Calculated properties

Compound; Symmetry; Case; Method; Remark; Result
bare β-Si₃N₄ (0001) surface; -; "C atom (bonded to 3 H and N; C-N 1.45 Å; one of 3 alike) of intact adsorbed Zr(NEtMe)4, coverage 0.67 per nm²"; HSE06 ΔSCF on r2SCAN+rVV10 geometries; "not checked against measurements; the surface is metastable, as it has a lower form; partly dissociated, with a bond stretched by over 18%"; ΔE_B C 1s relative to Zr(NEtMe)4 in the gas phase, C with 3 H and N neighbours, averaged over 4 atoms 0.41 eV
amorphous In-Ga-Zn-O (In:Ga:Zn = 1:2:1); -; "O atom (bonded to 1 In, 1 Ga and 1 Zn; 2.73 Å from the defect) at an O vacancy holding one H (charge +1; as H on metal; the missing O was bonded to 2 Ga and 1 Zn; nearest metals Ga at 1.7 Å, Zn at 2.2 Å, Ga at 2.9 Å, Ga at 3.0 Å and Zn at 3.3 Å)"; LAK on r2SCAN geometries; "such values missed their lab check; a learned potential made the glass; includes a lasting rearrangement of the glass"; electric quadrupole coupling constant C_Q of the O-17 nucleus 5.31 MHz
bare Al(111) facet; -; reaction AlMe3 → AlMe2* + Me* (dissociative adsorption), 1.10 nm² cell; transition-state theory on RPBE//r2SCAN+rVV10; r2SCAN+rVV10 missed its lab check on barriers; "log₁₀ of the rate of crossing the barrier from the gas, per free site, in s⁻¹, at p = 1 Torr and T = 200 °C -4.3; log₁₀ of the rate of crossing the barrier from the gas, per free site, in s⁻¹, at p = 1 Torr and T = 300 °C -3.5; log₁₀ of the rate of crossing the barrier from the gas, per free site, in s⁻¹, at p = 1 Torr and T = 400 °C -3.0"
amorphous GaZnO_x (Ga/Zn = 1/2); -; "Zn atom (neighbours O at 1.91, 1.97 and 2.03 Å; H at 1.66 Å; nearest metal Zn at 2.83 Å; 1.66 Å from the defect) at an O vacancy holding one H (charge +1; as H on metal; the missing O was bonded to 4 Zn; nearest metals Zn at 1.7 Å, Zn at 1.9 Å, Zn at 2.1 Å, Zn at 2.4 Å and Zn at 3.4 Å)"; LAK on r2SCAN geometries; "such values missed their lab check; a learned potential made the glass; the sign means little, as η is near 1"; "⁶⁷Zn NMR quadrupolar coupling parameter C_Q 15.7 MHz; quadrupolar asymmetry 0.92"
HfO₄Zr; Pc; sulfur-on-oxygen substitution, on the O site with 2 Hf + 1 Zr neighbours at a mean 2.11 Å, net spin 0 μB at charge +4 and 1 μB at charge +3, in a metastable form at charge +4; r²SCAN; "it has rearranged away from the named sites; one charge is never the lowest (negative U); such values missed their lab check"; "effective vibrational quantum ħΩ at charge +4 along the generalized coordinate Q between charge states +4 and +3 46 meV; relaxation energy in charge state +3, from the equilibrium geometry of charge state +4 1.77 eV; dimensionless Huang–Rhys coupling constant S for the defect relaxing in charge state +3 from its charge +4 geometry 54; effective vibrational quantum ħΩ at charge +3 along the generalized coordinate Q between charge states +4 and +3 29 meV; emission linewidth at 0 K for electron capture by the +4 charge state 0.56 eV"
amorphous In-Ga-Zn-O (In:Ga:Zn = 1:4:1); -; O atom (of those within 4 Å) whose 1s level changes most at an O vacancy (charge +2); r2SCAN with half a core hole; "such values missed their lab check; a learned potential made the glass; most sites include a lasting rearrangement of the glass"; "first-moment (centroid) shift ΔE of the O K-edge absorption versus the same atom in the defect-free host, mean for the 3 sites coordinated to 1 Ga and 2 Zn 0.07 eV; first-moment (centroid) shift ΔE of the O K-edge absorption versus the same atom in the defect-free host, mean for the 3 sites coordinated to 2 In and 2 Ga -0.34 eV; first-moment (centroid) shift ΔE of the O K-edge absorption versus the same atom in the defect-free host, mean for the 5 sites coordinated to 1 In and 2 Ga 0.16 eV; mean O K-edge center-of-mass shift with respect to the defect-free structure at the same site, 3 sites bonded to 1 In, 1 Ga and 1 Zn -0.31 eV"
amorphous GaZnO_x (Ga/Zn = 1/5); -; "Zn atom (bonded to 3 O; to 4 O without the defect; 1.79 Å from the defect) at an O vacancy (charge +2; the missing O was bonded to 1 Ga and 2 Zn; nearest metals Zn at 1.8 Å, Zn at 1.8 Å, Ga at 2.9 Å, Zn at 3.1 Å and Zn at 3.5 Å)"; r²SCAN; "such values missed their lab check; a learned potential made the glass"; "⁶⁷Zn NMR quadrupolar coupling parameter C_Q 57.3 MHz; quadrupolar asymmetry 0.20"
zinc blende GeSi; -; defect pair of a boron-on-germanium substitution and a vacant germanium site, an ordered alloy, net spin 1 μB at charge 0 and 0 μB at charge -1; DD-r2SCAN; "the same atoms are lower as another defect; the spin is unsure"; "(-/0) charge transition level above the VBM 0.43 eV; (-/0) charge transition level below the CBM 0.67 eV"
subsurface interstitial N under the Si-terminated C49-TiSi₂(021) surface; -; axes a < c < b, the most weakly bound atom of an adsorbed layer of 4.9 N atoms/nm² (4 per cell), with the others left on the surface, most stable site 2.37 to 4.73 Å deep; BEEF-vdW on rescaled rev-vdW-DF2 geometries; "the same calculation in rev-vdW-DF2 missed its lab check on pure metals; the real surface would probably be partly covered by its own adatoms"; energy relative to adsorbed N 2.15 eV
Ga_Hf point defect close to the interface of amorphous HfO₂ on amorphous InGaZnO₄; -; 0.6 Å into the amorphous HfO2 from interface 2, at a site bonded to 8 O; HISS; "one site in one model; involves a charge at which the stack's own anions bond to each other; the same calculation in HSE06 missed its lab check"; effective correlation energy U_eff at charge state 0 -0.46 eV
one Ta atom on substrate-free monolayer 1H-MoTe₂ with an isolated O_Te point defect in the top Te sublayer; -; at the transition state for passing through; r2SCAN+rVV10; "the spin state depends on the k-mesh; the top is a crossing of two electronic states; the path crosses beside the opening"; "local magnetic moment on the Ta atom from Hirshfeld partitioning 1.43 Bohr magnetons; spin moment of the whole cell (N↑ − N↓) 1 Bohr magnetons"
gas-phase dissociative ionization e⁻ + Ti(CH2tBu)Cl3 → Ti(CH2tBu)Cl2 + Cl⁺ + 2 e⁻; -; -; PBE0-D3(BJ)//ωB97X-D3(BJ); not checked against measurements; thermodynamic threshold (T = 0 K) 17.15 eV
insertion Ta(CH₃)₃Cl₂(g) + GeH₂(g) → Ta(GeH₂CH₃)(CH₃)₂Cl₂(g); -; -; transition-state theory with Eckart tunneling on PBE0-D3(BJ)//ωB97X-D3(BJ); "the same calculation in ωB97M-V missed its lab check on rates; part of the path wasn't followed, so the barrier may be higher; overstated, as the saddle lies below the reactants; may be far slower at low pressure"; "log10 rate constant (cm3 molecule-1 s-1, 100 °C, high-P limit) -12.2; log10 rate constant (cm3 molecule-1 s-1, 200 °C, high-P limit) -12.5; log10 rate constant (cm3 molecule-1 s-1, 300 °C, high-P limit) -12.7; log10 rate constant (cm3 molecule-1 s-1, 400 °C, high-P limit) -12.8"
wurtzite-type AlN with strontium substituted on 25% and hafnium on 25% of the cation sites; -; stress-free, one quasi-random Al24Sr12Hf12N48 cell, uniform polarization reversal through the layered hexagonal structure; GGA-PBEsol; not checked against measurements; "activation barrier for ferroelectric switching 150.8 meV per formula unit; ΔE(reversed − initial), same dopant site occupancy -5.5 meV per formula unit; spontaneous polarization P_s (half the switched charge along c) 97.1 μC cm⁻²"
a free-standing (100) film of 7 cation layers cut from rock salt (Fm-3m) MgO; -; 3×3 cell, bare, doped with 1 Ba for Mg per 79 Å² cell, dopants in the second cation layer; PBEsol on r2SCAN+rVV10 geometries; not checked against measurements; "solution energy (taking up rock-salt BaO and giving off rock-salt MgO) 4.596 eV per Ba; doping-induced change in the vacuum level difference (dopant-side surface minus opposite surface) -0.16 eV"
amorphous In-Ga-Zn oxide (In:Ga:Zn = 1:1:4); -; "O atom (bonded to 1 In, 1 Ga and 1 Zn; 3.22 Å from the defect) at an O vacancy holding one H (charge +1; as H on metal; the missing O was bonded to 1 In and 3 Zn; nearest metals Zn at 1.8 Å, Zn at 1.8 Å, Zn at 2.0 Å, In at 2.4 Å and Ga at 3.6 Å)"; HSE06 on r2SCAN geometries; "such values missed their lab check; a learned potential made the glass"; electric quadrupole coupling constant C_Q of the O-17 nucleus 3.72 MHz
dissociation of adsorbed CH₃CH₂I into adsorbed CH₃CHI and H on Ir(111) at an EtCp precoverage of 1.9 nm⁻²; -; 1.61 nm² cell; optB88-vdW//rev-vdW-DF2; "the same calculation in rev-vdW-DF2 missed its lab check on clean surfaces' barriers; a reactant or product has no intact minimum"; forward activation barrier from the adsorbed reactant 1.13 eV
the aqueous cleavage of the Sc-N bond of ScF2(H2O)-NHSc(OH)2(H2O) (a cluster model of ScN) by acid hydrolysis with H3O⁺; -; 3 further explicit waters, etchant at 1 mol/L, hydrolysis; ωB97M-V/SMD//B3LYP-D4; "this method missed its lab check; the metal has fewer neighbors than in many solids, so may react far more easily than its film; the metal may hold too few waters; ωB97M-V's barriers on metals are below measured ones; forms with a further bridge, which can be much lower, were left out"; "gas-phase electronic energy term in the Gibbs free energy barrier ΔG‡ at 25 °C 47.4 kJ/mol; continuum solvation contribution to ΔG‡ at 25 °C 12.4 kJ/mol; zero-point component ΔE_ZPE of the Gibbs activation energy at 25 °C -4.9 kJ/mol; thermal enthalpy contribution to ΔG‡ at 25 °C -4.4 kJ/mol; entropic barrier −TΔS‡ at 25 °C 9.9 kJ/mol"
oxygen vacancy in amorphous In–Ti–O (In:Ti = 5:1); -; mean over 4 sites with 4 In around the O site; HSE; "a learned potential made the glass; not checked against measurements"; lowest single-hop migration barrier of the vacancy in charge state +2 0.54 eV
AlCo; Pm3̄m; migration of the helium interstitial; PBEsol on rescaled r2SCAN geometries; "not checked against measurements; run without spin, though r2SCAN would give the crystal moments; the barrier differs much at the rougher settings that chose the path"; "activation barrier for 3D migration neglecting zero-point vibrational energy 0.32 eV; E_m for 3D diffusion (incl. r2SCAN ZPE) 0.30 eV"
BN; F4̄3m; defect pair of a beryllium-on-boron substitution and a magnesium-on-boron substitution, charge -1, spin 1/2, about Cs symmetry, nucleus: N with 2 B at 1.49 Å, 1 Be at 1.64 Å and 1 Mg at 1.85 Å, with the most spin; r2SCAN on HSE06 geometries; -; "quadrupolar coupling constant C_Q for nitrogen-14 2.27 MHz; Voronoi spin population of the atom 0.487 electrons"
aqueous Zr(OH)₃-OZr(OH)₃ + HF₂⁻ reaction (Zr–O cleavage, ZrO₂ cluster model); -; 2 further explicit waters, etchant at 1 mol/L, a path on which the metal first binds the new group; r2SCAN-D4/SMD//B3LYP-D4; "this method missed its lab check; includes the metal's uptake of water; the metal may hold too few waters; forms with a further bridge, which can be much lower, were left out"; "third-intermediate free energy relative to infinitely separated reactants (non-water ligand added to the metal, bond still intact, T = 25 °C) -140.6 kJ/mol; Gibbs free energy change at 25 °C on going from the separated reactants to transition state 4 (breaking of the Zr-O bond) -85.4 kJ/mol; Gibbs free energy of the product complex relative to the separated reactants at 25 °C -97.8 kJ/mol"
Ru(EtCp)2 adsorbed on bare NiSi(010), in the setting Pnma, whose b is the shortest axis; -; coverage 0.44 per nm², intact; r2SCAN+rVV10; "partly dissociated, with a bond stretched by over 18%; the thin slab distorts; the surface is metastable, as it has a lower form"; "shortest adsorbate–surface Ru–Ni distance 2.95 angstrom; shortest adsorbate–surface Ru–Si distance 2.34 angstrom; shortest adsorbate–surface C–Ni distance 2.32 angstrom; shortest adsorbate–surface C–Si distance 1.97 angstrom; largest Ru-C bond length change upon adsorption 2.275 angstrom; largest Δd(C-C) on adsorption 0.079 angstrom"
monoclinic ZrO2; P21/c; Cl on O's site next to Ga on Zr's site, charge +1, spin 1/2, on the O site with 3 Zr at a mean 2.09 Å, about C1 symmetry, nucleus: Cl with 1 Ga at 2.34 Å and 2 Zr at 2.50 to 2.62 Å, part of the defect, 2.87 Å from the atom with the most spin; HSE; this charge is never the stable one; "³⁵Cl quadrupole coupling constant -17.3 MHz; η_EFG 0.77; Voronoi spin population of the atom 0.016 electrons; s-projected spin magnetization within the atom's PAW sphere 0.001 electrons; p-projected spin magnetization within the atom's PAW sphere 0.013 electrons"
(CH₃)₃CNH₂* decomposition to CH₃C(CH₂)(CH₃)NH₂* and H* on the (0001) face of ruthenium carrying 2.5 acetylacetonate groups per square nanometer; -; 1.59 nm² cell, acac: acetylacetonate; RPBE//rev-vdW-DF2; any barrier to entering the layer is left out; apparent activation barrier, referenced to the gas-phase reactant 1.25 eV
gas-phase abstraction Mo((CH3)3CN)2Cl2 + CH3 → Mo((CH3)3CN)2Cl + CH3Cl; -; -; transition-state theory with Eckart tunneling on r2SCAN-D4//ωB97X-D3(BJ); not checked against measurements; "log10 rate constant (cm3 molecule-1 s-1, 100 °C, high-P limit) -23.4; log10 rate constant (cm3 molecule-1 s-1, 200 °C, high-P limit) -21.2; log10 rate constant (cm3 molecule-1 s-1, 300 °C, high-P limit) -19.7; log10 rate constant (cm3 molecule-1 s-1, 400 °C, high-P limit) -18.6"
diffusion of the Cu vacancy along the coincidence interface of Al-terminated θ-CuAl2(001) with two sheets of graphene; -; matched at 3:20 surface cells, rotated by 15°, graphene strained by 3.5% and -0.4%; rev-vdW-DF2; "the same calculation in r2SCAN missed its lab check; an idealized interface"; "migration barrier E_m, [010] direction 0.60 eV; migration barrier E_m, [1̄00] direction 0.60 eV; lowest-direction migration energy relative to bulk -0.09 eV; migration barrier in the easiest direction minus the bulk's, plus the segregation energy 0.04 eV"
gas-phase reaction Pt(CH3)3Cp → Pt(CH3)Cp + C2H6; -; -; PBE0-D3(BJ); the same calculation in ωB97M-V missed its lab check on main-group barriers; ΔS‡(298 K, 1 bar), single step -11 J/(mol K)
Rh thermal ALD on Rh(100) with Rh(acac)(COD) as the precursor and O₂ as the co-reactant; -; doses: 10 Pa for 2 s then 100 Pa for 10 s, with 5 s purges, acac: acetylacetonate, cod: 1,5-cyclooctadiene; a mean-field microkinetic model on r2SCAN+rVV10//rev-vdW-DF2 (worse than guessing on published processes); "this model missed its lab check; the model has no sink for the precursor's carbon, so any that stays limits growth; saturation is unsure, as dense layers rebuild the surface"; lower bound of the atomic layer deposition temperature window, scanned over 50–400 °C 175 °C
interstitial molecular N₂ in low-density amorphous InGaZnO₄ (ρ = 5.53 g/cm³); -; mean over sites beside voids; HISS; "a learned potential made the glass; not checked against measurements; a lower hop is often missed; one hop doesn't show how mobile it is"; lowest single-jump migration energy E_m of N₂ (charge 0) 1.91 eV
gaseous FeBr2(CO)2; -; name: dibromodicarbonyliron; binary-encounter-Bethe (BEB) theory on G0W0 levels//ωB97X-D3(BJ); not checked against measurements; "σ_ion (total, electron impact, 10 eV) 0.0253 Å²; σ_ion (total, electron impact, 12 eV) 1.16 Å²; σ_ion (total, electron impact, 15 eV) 3.42 Å²; σ_ion (total, electron impact, 20 eV) 6.78 Å²; σ_ion (total, electron impact, 30 eV) 11.9 Å²; σ_ion (total, electron impact, 50 eV) 16.2 Å²"
single Mo adatom on the Cu(100) surface alloy with 25 at.% Cr in the outermost layer; -; -; transition-state theory on r2SCAN+rVV10 with PBEsol's prefactor; "not checked against measurements; functionals disagree on its spin; the added element's arrangement is assumed"; "surface-diffusion hop rate per path, second-lowest-barrier direction, 25 °C 35 s⁻¹; surface-diffusion hop rate per path, second-lowest-barrier direction, 100 °C 6200 s⁻¹; surface-diffusion hop rate per path, second-lowest-barrier direction, 250 °C 2.3e+06 s⁻¹; surface-diffusion hop rate per path, second-lowest-barrier direction, 400 °C 6.1e+07 s⁻¹"